DFT results

Task: estimate the r2SCAN+rVV10 result for a free-standing (111) film of 8 cation layers cut from polar orthorhombic (Pca21) HfO2 (polar axis c, with 4 H2O taken up on each face and 1 × (H⁺ taken off on the positive face and H⁺ added on the negative face) per 45 Å² cell) (remark: not checked against measurements).
Answer: mean cation–O bond length for 3-coordinate O on the negatively polarized surface 2.11 angstrom, Bader charge averaged over O atoms bound to 3 cations on the face with negative polarization charge -1.32 e, mean cation–O bond length for 4-coordinate O on the negatively polarized surface 2.16 angstrom, Bader charge averaged over O atoms bound to 4 cations on the face with negative polarization charge -1.33 e, mean bond distance to the cation for 1-coordinate OH on the negatively polarised face 2.16 angstrom and average Bader charge qB of OH attached to 1 cation on the negatively polarised face -0.69 e

Q: What does r2SCAN+rVV10 give for a substrate-free Hf0.5Zr0.5O2 film with a thickness of 12 cation layers, cut parallel to the (001) plane of the polar Pca21 crystal (polar axis c, Hf and Zr in alternate planes, with 2 H2O taken up on each face and 1 × (H⁺ taken off on the positive face and H⁺ added on the negative face) per 26 Å² cell) (remark: not checked against measurements)?
A: The mean cation–O bond length for 3-coordinate O on the negatively polarized surface is 2.10 angstrom, the Bader charge averaged over O atoms bound to 3 cations on the face with negative polarization charge is -1.31 e, the mean cation–O bond length for 4-coordinate O on the negatively polarized surface is 2.19 angstrom, the Bader charge averaged over O atoms bound to 4 cations on the face with negative polarization charge is -1.34 e, the mean bond distance to the cation for 1-coordinate OH on the negatively polarised face is 2.14 angstrom and the average Bader charge qB of OH attached to 1 cation on the negatively polarised face is -0.69 e.